formula & functional & remark & thermochemical threshold energy at 0 K [eV] \\
\hline
the gas-phase dissociative ionization e⁻ + GaCp3 → GaCp2 + Cp⁺ + 2 e⁻ & ωB97M-V//ωB97X-D3(BJ) & not checked against measurements & 10.84 \\
gas-phase dissociative electron attachment e⁻ + S(OH)(OtBu) → S(OtBu) + OH⁻ & ωB97M-V//ωB97X-D3(BJ) & not checked against measurements & 1.42 \\
the gas-phase dissociative electron attachment e⁻ + SeH(NiPr2) → SeH + NiPr2⁻ & PBE0-D3(BJ)//ωB97X-D3(BJ) & not checked against measurements & 1.25 \\
gas-phase dissociative electron attachment e⁻ + ScCp2(SH) → ScCp2 + SH⁻ & r²SCAN-D4//ωB97X-D3(BJ) & not checked against measurements & 1.63 \\